Calculated properties

* Sn$_2$SSe$_3$ (P-6m2), constrained to the W$_2$SSe$_3$ lattice: r2SCAN+D3(BJ) D(E) averaged from about 0.4 eV below to about 0.4 eV above E$_F$ 0.473 states/eV per atom
* Ag$_2$Nb$_3$S$_6$Te (Amm2), +1.5% (001) biaxial strain: r²SCAN D(E) averaged from about 0.4 eV below to about 0.4 eV above E$_F$ 0.368 states/eV per atom, energy relative to the unstrained structure 4.878 meV per atom, average in-plane normal stress (+ tensile, − compressive) 2.693 GPa
* PdCoSi (Pm): GGA-PBEsol (remark: doubtful) D(E) averaged from about 0.4 eV below to about 0.4 eV above E$_F$ 0.682 states/eV per atom
* Pt$_2$Se$_3$Te (P-3m1): r2SCAN+D3(BJ) D(E) averaged from about 0.4 eV below to about 0.4 eV above E$_F$ 0.275 states/eV per atom
* HfWN$_2$ (P-6), (0001) in-plane biaxial strain of +2.25%, no out-of-plane cell relaxation: r²SCAN D(E) averaged from about 0.4 eV below to about 0.4 eV above E$_F$ 0.158 states/eV per atom, energy relative to the unstrained structure 24.86 meV per atom, average in-plane normal stress (+ tensile, − compressive) 15.01 GPa
* Al$_4$ZrC$_4$ (P-3m1): optB88-vdW D(E) averaged from about 0.4 eV below to about 0.4 eV above E$_F$ 0.119 states/eV per atom
* IrPt$_7$Ge$_2$Si$_6$ (Pm), constrained to the IrNi$_7$Ge$_2$Si$_6$ lattice: r²SCAN D(E) averaged from about 0.4 eV below to about 0.4 eV above E$_F$ 0.185 states/eV per atom
* Ga$_4$B$_2$N$_3$P$_3$ (P3m1): LDA D(E) averaged from about 0.4 eV below to about 0.4 eV above E$_F$ 0.147 states/eV per atom
* MnZn$_5$O$_6$ (Cm): GGA-PBE (remark: not the ground state) D(E) averaged from about 0.4 eV below to about 0.4 eV above E$_F$ 0.061 states/eV per atom, spin polarization near the Fermi level 69.42 %, maximum spin magnetic moment on a single atom 3.835 Bohr magnetons
* NbW$_3$S$_8$ (Cmcm): GFN1-xTB (tight binding) D(E) averaged from about 0.4 eV below to about 0.4 eV above E$_F$ 0.383 states/eV per atom, relative energy E$_{rel}$ (reference: Pmm2 ordering) 2.555 meV per atom
* ZrTi$_3$Si$_8$ (C222), uniaxial strain ∥ [100]: -2%: GGA-PBEsol D(E) averaged from about 0.4 eV below to about 0.4 eV above E$_F$ 0.341 states/eV per atom, energy relative to the unstrained structure 6.557 meV per atom, uniaxial stress σ (positive in tension) -7.027 GPa
* Ta3AlC2 (P63/mmc), +2% biaxial strain in the (0001) plane: r²SCAN D(E) averaged from about 0.4 eV below to about 0.4 eV above E$_F$ 0.242 states/eV per atom
* TaZrSi$_2$O$_8$ (Amm2), pressurized to 1.5 GPa: r²SCAN (remark: doubtful) D(E) averaged from about 0.4 eV below to about 0.4 eV above E$_F$ 0.291 states/eV per atom
* TiMoN (Imma): GGA-PBEsol (remark: doubtful: the average over energy may be far from the value at the Fermi level itself, and can even change the other way) D(E) averaged from about 0.4 eV below to about 0.4 eV above E$_F$ 0.577 states/eV per atom
* TaNb$_2$C$_3$ (C2/m): r²SCAN D(E) averaged from about 0.4 eV below to about 0.4 eV above E$_F$ 0.396 states/eV per atom
* Fe$_7$Co$_3$Pd$_3$Ni (P4mm): GGA-PBE (remark: doubtful: the average over energy may be far from the value at the Fermi level itself, and can even change the other way) D(E) averaged from about 0.4 eV below to about 0.4 eV above E$_F$ 0.886 states/eV per atom, spin polarization near the Fermi level -64.41 %
* NbSi$_2$C$_3$ (P3m1), (11-20) in-plane biaxial strain of -3.6%, no out-of-plane cell relaxation: GGA-PBE D(E) averaged from about 0.4 eV below to about 0.4 eV above E$_F$ 0.284 states/eV per atom, energy relative to the unstrained structure 50.08 meV per atom, average in-plane normal stress (+ tensile, − compressive) -20.35 GPa
* B7N6P (I-4m2): GGA-PBE D(E) averaged from about 0.4 eV below to about 0.4 eV above E$_F$ 0.026 states/eV per atom
* MnOTe (Imm2), +1% (001) biaxial strain: GGA-PBEsol D(E) averaged from about 0.4 eV below to about 0.4 eV above E$_F$ 0.458 states/eV per atom, maximum spin magnetic moment on a single atom 2.863 Bohr magnetons, energy relative to the unstrained structure 0.797 meV per atom, average in-plane normal stress (+ tensile, − compressive) 0.749 GPa
* Mo$_6$InS$_8$ (R-3), -0.75% (0001) biaxial strain: GGA-PBEsol (remark: doubtful) D(E) averaged from about 0.4 eV below to about 0.4 eV above E$_F$ 0.526 states/eV per atom
* MnFe$_2$Ni$_9$ (P-3m1), -1.5% (0001) biaxial strain: r²SCAN D(E) averaged from about 0.4 eV below to about 0.4 eV above E$_F$ 0.537 states/eV per atom, spin polarization near the Fermi level -45.74 %, maximum spin magnetic moment on a single atom 3.553 Bohr magnetons
* CrVSe$_4$ (Imma), pressurized to 1 GPa: GGA-PBE D(E) averaged from about 0.4 eV below to about 0.4 eV above E$_F$ 0.674 states/eV per atom, spin polarization near the Fermi level 61.92 %, maximum spin magnetic moment on a single atom 2.499 Bohr magnetons
* Ni$_4$GeSi$_3$ (P2$_1$): WC D(E) averaged from about 0.4 eV below to about 0.4 eV above E$_F$ 0.299 states/eV per atom
* SnW2MoS8 (P3m1), -3% uniaxial strain along [11-20], other dimensions held: PBE+D3(BJ) D(E) averaged from about 0.4 eV below to about 0.4 eV above E$_F$ 0.101 states/eV per atom, energy relative to the unstrained structure 11.58 meV per atom, uniaxial stress σ (positive in tension) -6.600 GPa
* HfTi$_3$Si$_8$ (Amm2): optB88-vdW D(E) averaged from about 0.4 eV below to about 0.4 eV above E$_F$ 0.286 states/eV per atom
* GdS (Fm-3m), -1.5% biaxial strain in the (11-20) plane: GGA-PBEsol D(E) averaged from about 0.4 eV below to about 0.4 eV above E$_F$ 0.795 states/eV per atom, maximum spin magnetic moment on a single atom 6.724 Bohr magnetons, energy relative to the unstrained structure 5.802 meV per atom, average in-plane normal stress (+ tensile, − compressive) -2.841 GPa
* SnWO$_5$ (Pmma), -2.4% (001) biaxial strain: rev-vdW-DF2 D(E) averaged from about 0.4 eV below to about 0.4 eV above E$_F$ 0.137 states/eV per atom, average in-plane normal stress (+ tensile, − compressive) -4.854 GPa
* LaPt$_2$B (P6$_2$22), (0001) in-plane biaxial strain of +4.5%, no out-of-plane cell relaxation: r²SCAN D(E) averaged from about 0.4 eV below to about 0.4 eV above E$_F$ 0.332 states/eV per atom
* Ti$_3$MoS$_8$ (P-6m2), constrained to the W$_3$MoS$_8$ lattice: TPSS D(E) averaged from about 0.4 eV below to about 0.4 eV above E$_F$ 0.266 states/eV per atom
* VW$_3$Ge$_2$Si$_6$ (Cm), -2% (100) biaxial strain: GGA-PBEsol D(E) averaged from about 0.4 eV below to about 0.4 eV above E$_F$ 0.257 states/eV per atom, energy relative to the unstrained structure 16.91 meV per atom, average in-plane normal stress (+ tensile, − compressive) -10.20 GPa
* V2AlO4 (I41/amd): LDA (remark: doubtful) D(E) averaged from about 0.4 eV below to about 0.4 eV above E$_F$ 0.414 states/eV per atom
* MoSi$_3$C$_4$ (Cm), uniaxial strain ∥ [001]: -3%: GGA-PBE (remark: doubtful: the average over energy may be far from the value at the Fermi level itself, and can even change the other way) D(E) averaged from about 0.4 eV below to about 0.4 eV above E$_F$ 0.232 states/eV per atom